Formula; Case; Theory; Result
hydroxylated α-Al2O3 substrate, (0001) face, bridging OH site density 15.3 nm⁻²; "reaction O-AlMe(OiPr)* → O-AlMe(OH)* + MeCH=CH2 (alkene elimination; following O-H* + AlMe2(OiPr) → O-AlMe(OiPr)* + CH4; the grafted Al is bonded to one O and one OH of the surface), 1.37 nm² cell"; r2SCAN+rVV10; "distance between O and H at the transition state, the shorter of two bonds the reaction forms 0.97 Å; TS bond distance O-H, longer of the two bonds formed in the reaction 1.04 Å; TS bond length of the O–C bond that is cleaved 1.67 Å; TS bond length of the C–H bond that is cleaved 1.78 Å; TS bond length of the O–H bond that is cleaved 1.99 Å; lower bound on the imaginary frequency of the transition state 232 cm-1"
pristine Ru(0001); "reaction Hthd → thd* + H* (by O-H scission; Hthd = 2,2,6,6-tetramethyl-3,5-heptanedione (enol)), 1.57 nm² cell"; r2SCAN+rVV10; "dTS(O–H) of the bond cleaved in the reaction 1.39 Å; lower bound on the imaginary frequency of the transition state 1266 cm-1"
pristine Co(0001); "reaction BuPO3H2 → O2P(OH)Bu* + H* (by O-H scission; BuPO3H2 = butylphosphonic acid), 1.47 nm² cell"; r2SCAN+rVV10; "dTS(O–H) of the bond cleaved in the reaction 1.31 Å; lower bound on the imaginary frequency of the transition state 1201 cm-1; ZPE contribution to the energy of the transition state measured from the separated reactants -0.19 eV"
pristine Cu(111); "reaction AcOH → OAc* + H* (by O-H scission; AcOH = acetic acid), 0.88 nm² cell"; r2SCAN+rVV10; "dTS(O–H) of the bond cleaved in the reaction 1.51 Å; lower bound on the imaginary frequency of the transition state 999 cm-1; ZPE contribution to the energy of the transition state measured from the separated reactants -0.21 eV"
pristine Mo(110); "reaction EtOH → OEt* + H* (by O-H scission; EtOH = ethanol), 1.12 nm² cell"; r2SCAN+rVV10; "dTS(O–H) of the bond cleaved in the reaction 1.18 Å; lower bound on the imaginary frequency of the transition state 1156 cm-1; ZPE contribution to the energy of the transition state measured from the separated reactants -0.16 eV"
bare Ir(111) surface; "reaction OH* → O* + H* (ligand's decomposition on a metal; following H2O → OH* + H), 1.02 nm² cell"; r2SCAN+rVV10; "TS bond length of the O–H bond that is cleaved 1.44 Å; lower bound on the imaginary frequency of the transition state 1230 cm-1"